[r2SCAN] interstitial carbon near the 4H-SiC(11-20)/SiO2 interface, 0.7 Å into the 4H-SiC from interface 2, bonded to 1 C + 3 Si at charge +2, bonded to 1 C + 3 Si at charge -2 (remark: one site in one model; one charge is only metastable; not converged with the cell's size; its depth differs with its charge; the same calculation in HSE06 missed its lab check): E_t − E_v (+2/+1), 4H-SiC = -0.05 eV